formula  case  theory  remark  result
amorphous Ga-Zn oxide (Ga:Zn = 2:1)  O atom (bonded to 3 Ga; 3.06 Å from the defect) at an O vacancy (charge 0; the missing O was bonded to 2 Ga and 1 Zn; nearest metals Ga at 1.5 Å, Ga at 1.7 Å, Zn at 2.6 Å, Zn at 3.2 Å and Ga at 3.6 Å)  LAK on r2SCAN geometries  such values missed their lab check; a learned potential made the glass  ¹⁷O NMR quadrupolar coupling parameter C_Q 5.58 MHz
amorphous InGaZnO_x (In/Ga/Zn molar ratio 2/1/2)  O atom (bonded to 2 Ga and 2 Zn at 1.91 to 2.16 Å), melt-quench model no. 7, without defects  r2SCAN with semicore states  such values missed their lab check; a learned potential made the glass  ¹⁷O NMR quadrupolar coupling parameter C_Q 1.66 MHz
amorphous In-Ga oxide (In:Ga = 2:1)  O atom (bonded to 3 In and 1 Ga; 3.46 Å from the defect) at interstitial H (charge +1; as a hydroxyl; nearest metals Ga at 2.4 Å, Ga at 2.4 Å, Ga at 2.4 Å, In at 2.8 Å and In at 2.9 Å)  r2SCAN meta-GGA  such values missed their lab check; a learned potential made the glass  ¹⁷O NMR quadrupolar coupling parameter C_Q -2.42 MHz; quadrupolar asymmetry parameter η$_{Q}$ 0.53
a-In-Ga-O (cation ratio In:Ga = 1:5)  O atom (bonded to 3 Ga at 1.84 to 1.90 Å), melt-quench model no. 6, without defects  r2SCAN with semicore states  such values missed their lab check; a learned potential made the glass  ¹⁷O NMR quadrupolar coupling parameter C_Q 5.98 MHz
amorphous Ga-Zn oxide (Ga:Zn = 1:1)  O atom (bonded to 1 Ga and 2 Zn at 1.83 to 1.99 Å) (the lower in coupling of 2 such), defect-free, quenched sample 7  r2SCAN with semicore states  such values missed their lab check; a learned potential made the glass  ¹⁷O NMR quadrupolar coupling parameter C_Q -3.43 MHz
amorphous InGaZnO_x (In/Ga/Zn molar ratio 3/1/1)  O atom (bonded to 2 In and 2 Zn; 2.98 Å from the defect) at an O vacancy (charge +2; the missing O was bonded to 2 In and 2 Zn; nearest metals Zn at 2.2 Å, In at 2.5 Å, Zn at 2.6 Å, In at 2.7 Å and Zn at 3.6 Å)  r2SCAN meta-GGA  such values missed their lab check; a learned potential made the glass  ¹⁷O NMR quadrupolar coupling parameter C_Q 3.29 MHz; quadrupolar asymmetry parameter η$_{Q}$ 0.13
amorphous In2O3  O atom (bonded to 3 In; 3.28 Å from the defect) at interstitial H (charge +1; as a hydroxyl; nearest metals In at 2.6 Å, In at 2.7 Å, In at 2.7 Å, In at 2.9 Å and In at 2.9 Å)  r2SCAN meta-GGA  such values missed their lab check; a learned potential made the glass  ¹⁷O NMR quadrupolar coupling parameter C_Q 2.24 MHz; quadrupolar asymmetry parameter η$_{Q}$ 0.74
amorphous InGaZnO_x (In/Ga/Zn molar ratio 2/3/1)  O atom (bonded to 2 In and 1 Ga; 2.74 Å from the defect) at interstitial H (charge +1; as a hydroxyl; nearest metals Ga at 2.5 Å, In at 2.7 Å, In at 2.9 Å, Zn at 3.1 Å and Ga at 3.1 Å)  r2SCAN meta-GGA  such values missed their lab check; a learned potential made the glass  ¹⁷O NMR quadrupolar coupling parameter C_Q -3.47 MHz; quadrupolar asymmetry parameter η$_{Q}$ 0.77